Simulation summary

CaCuPtSi₂ (I4̄m2) by r2SCAN => occupation n_5d per Pt atom 9.1, barycentre of the filled part of the Pt 5d band referenced to the Fermi energy -4.25 eV, occupation n_3d per Cu atom 9.7, barycentre of the filled part of the Cu 3d band referenced to the Fermi energy -3.56 eV, occupation n_3p per Si atom 3.3, barycentre of the filled part of the Si 3p band referenced to the Fermi energy -3.66 eV